First-principles data

When MnN (I-4m2) ((001) biaxial strain, ε = +0.75%) is calculated with DFT-PBE, the density of states within about 0.4 eV of the Fermi energy is 0.876 states/eV per atom, the largest atomic spin magnetic moment is 1.617 Bohr magnetons, the elastic strain energy is 0.403 meV atom⁻¹ and the average in-plane normal stress (+ tensile, − compressive) is 1.112 GPa. As measured, unstrained MnN (θ, tetragonally distorted rocksalt, I4/mmm) has an ordered moment of 3.3 μB (for Mn, 298 K, neutron powder diffraction).

When L12 ScGa3 is calculated with MACE-MPA-0 (machine-learned potential), the heat of formation is -0.51 eV/atom.

When Ni2In2Bi (P3m1) is calculated with PET-OMat-S (machine-learned potential) (remark: without LO-TO splitting), the maximum zone-center phonon frequency (no LO-TO splitting) is 187 cm⁻¹.

We ran DFT-PBE on HfZr2CN2 (Imm2) and found that its unit-cell parameter a is 3.264 angstrom, its b is 4.607 angstrom, its unit-cell edge length c is 9.809 angstrom, its mass per unit volume is 9.028 g/cm^3, its average nearest-neighbor distance is 2.293 angstrom and its shortest Hf–neighbor distance in the first coordination shell is 2.273 angstrom.

When LaNi2B (P6222) is calculated with DFT-PBE, the unit-cell parameter a is 5.477 angstrom and the unit-cell edge length c is 6.735 angstrom.

When ordered W0.8Mo0.2 (C2/m) ((100) biaxial strain, ε = +0.8%) is calculated with DFT-PBE, the density of states within about 0.2 eV of the Fermi energy is 0.493 states/eV per atom, the elastic strain energy is 3.320 meV atom⁻¹ and the average in-plane normal stress (+ tensile, − compressive) is 4.124 GPa.

We ran DFT-PBEsol on HfVSe4 (Pc) (+1.5% biaxial strain in the (001) plane) and found that its density of states within about 0.4 eV of the Fermi energy is 0.446 states/eV per atom, its spin polarization near the Fermi level is 70.18 %, its largest atomic spin magnetic moment is 1.354 Bohr magnetons, its elastic strain energy is 3.883 meV atom⁻¹ and its average in-plane normal stress (+ tensile, − compressive) is 1.931 GPa.

When Zn2InAl3O8 (R-3m) is calculated with hybrid DFT (HSE06), the calculated E_g^dir is 4.716 eV.

We ran PBE+D3(BJ) on ordered InTe0.5Se0.5 (R3m) and found that its V/N is 31.8 Å³/atom.

We ran DFT-PBEsol on Pb2HfNbO6 (P4/mmm) ((001) biaxial strain, ε = +0.75%) (remark: doubtful) and found that its elastic strain energy is 1.712 meV atom⁻¹.

When YMo2Fe10 (Immm) is calculated with DFT-PBE, the V/N is 13.2 Å³/atom.

We ran DFT-PBEsol on KLaSn2O6 (Amm2) (+1% biaxial strain in the (010) plane) and found that its conduction-band effective mass is 0.16 m_0.